r2SCAN run on a-InGaZnO₄ cooled at a rate of 270 × 10¹² K/s, O atom (bonded to 2 In and 2 Zn; 3.97 Å from the defect) at interstitial H (charge -1; as a hydroxyl; nearest metals Ga at 2.4 Å, In at 2.5 Å, Zn at 2.6 Å, In at 2.7 Å and Zn at 2.7 Å) (remark: not checked against measurements; a learned potential made the glass; it may ionize in a larger cell; metals trap two of the electrons, and in HSE06 such forms are almost never as stable as charge +1; includes a lasting rearrangement of the glass; without the cell's charged background, about 0.2 eV higher per unit of positive charge; with the core hole its sign may differ) finished: initial-state chemical shift of the O 1s binding energy from its mean in the defect-free film = 0.04 eV, initial-state chemical shift of the O 1s XPS binding energy from the same atom's defect-free value = -0.04 eV